Q: What does MACE-MPA-0 (machine-learned potential) give for C2N2NbTaW2 (Pmm2) (biaxial ε_∥ = +1.5%, (001) plane)?
A: The E_strained − E_unstrained is 10.41 meV per atom and the mean in-plane stress (negative in compression) is 10.30 GPa.